Simulation summary

Calculations on orthorhombic CaMg2Ir in #63 (+1% isotropic strain within the (001) plane) with HSE06 yield a calculated bandgap energy of 0.0 eV.